ordered Sn0.25Si0.75 (space group R3m), +3% strain applied along the [0001] axis by CHGNet 0.3.0 (machine-learned potential) (remark: without LO-TO splitting) → highest phonon wavenumber at q = 0 (without LO–TO splitting) 298 cm-1
GeTi (space group Pm-3m) by BLYP → mean atomic volume 17 Å³ per atom
ordered Cd0.5Hg0.5S0.5Te0.5 (space group R3m), (0001) in-plane biaxial strain of +3%, no out-of-plane cell relaxation by Stillinger-Weber (force field) → softest optical mode frequency at q = 0 (negative if unstable) 54.80 cm-1
Ta (space group Im-3m), at 2 GPa by DFT (r2SCAN) → elastic modulus C44 81.67 GPa, Poisson's ratio νH in the Hill approximation 0.347, longitudinal sound velocity vl (polycrystalline) 4.286 km/s, aggregate shear-wave velocity VS 2.075 km/s, θD from elastic constants 265.1 K [experiment: Ta (Im-3m) at ambient pressure: longitudinal speed of sound = 4159 m/s (293 K), transverse speed of sound = 2040 m/s (polycrystal), Debye temperature = 240 K (low-temperature value); Ta (bcc, Im-3m) at ambient pressure: C44 = 82 GPa, Poisson's ratio = 0.35 (soft annealed)]
LiBiO3 (lithium bismuthate) (space group R-3) by DFT (r2SCAN) → directionally averaged hole effective mass (harmonic mean) 2.808 mₑ
Pt3PdGe2Si2 (space group Pm) by SCAN (remark: doubtful: it includes the strain energy of another functional's geometry) → heat of formation -0.7 eV atom⁻¹
WMo3Se8 (space group Pmm2) by optB86b-vdW (remark: doubtful: the k-points may have missed a band edge, or a crossing of bands) → calculated band gap 0.7 eV
β-lead(II) oxide, initial space group Pca2_1 by rev-vdW-DF2 → energy relative to the Pbcm phase 0.010 meV atom⁻¹